Formula	Method	Shear modulus [GPa]	Young's modulus [GPa]
tetragonal Rh2CoSb	r2SCAN	84	221